First-principles data

Crystal, Symmetry, System, Functional, Remark, net spin magnetic moment per cell [μ_B], Maximum spin magnetic moment on a single atom [μ_B]
C (carbon), -, "substitutional N (N_C) in a sheet, 1 in 32", SCC-DFTB+LJ (tight binding), doubtful, 0.000, 0.000
GeSi5N8, I-4, "Al substituting for Si (site 2 of 2), 10% Al", PBEsol+D3(BJ), -, 1, 0.033
Li2Sr2Mg2O5, No. 164, "neutral vacant Sr site (Va_Sr), 33-atom cell", DFT (PBE), -, 1.996, 0.201
Zn6S5Se, No. 156, "substitutional Sb on the S site (Sb_S) (site 3 of 5), 1 in 20", PBE+D3, "doubtful: the moment doesn't fit the electron count, so bands are partly filled on this k-mesh", 0.557, 0.253